Simulation summary

formula & space group & method & result \\
\hline
La3NiPt2ZnSn2 & Amm2 & DFT-r2SCAN & La 5d PDOS at E_F (states/eV/La atom) 0.76; La 4f PDOS at E_F (states/eV/La atom) 0.10; Ni 3d PDOS at E_F (states/eV/Ni atom) 0.65; Pt 5d PDOS at E_F (states/eV/Pt atom) 0.16; Zn 3d PDOS at E_F (states/eV/Zn atom) 0.012; Sn 5s PDOS at E_F (states/eV/Sn atom) 0.039 \\
FeRuIrGe & F-43m & DFT-r2SCAN & Ge 4s electron count per atom (filled states) 1.3; Ge 4s-band center vs. E_F (occupied states) -10.91 eV; Ge 4p electron count per atom (filled states) 2.9; Ge 4p-band center vs. E_F (occupied states) -5.70 eV \\